First-principles data

At the r²SCAN level, Ti$_{3}$Ag (space group Pm$\bar{3}$n) shows a L* of 83, a colour parameter a* of 0.00, a b* value of 11 and a C* (CIELAB color) of 11.
According to r²SCAN+rVV10, BaCu$_{2}$HfSe$_{4}$ (space group I222) has a c-axis hole mass m$_{h}$,c of 0.43 m₀, a m*$_{h}$,b of 0.44 m₀ and an a-axis hole mass m$_{h}$,a of 1.6 m₀.
According to r²SCAN + SOC, Ti$_{2}$CoIrAs$_{2}$ (space group Pm) has a spin-orbit-induced spin splitting in the valence band of 0.00 meV, a conduction-electron spin splitting of 15 meV and a conduction-band spin-splitting coefficient α of 0.12 eV Å.
At the r²SCAN+rVV10 level, Ag$_{3}$TiS$_{4}$ (space group P$\bar{4}$3m) shows a NN Ti–S separation of 2.29 Å and a NN Ag–S separation of 2.50 Å.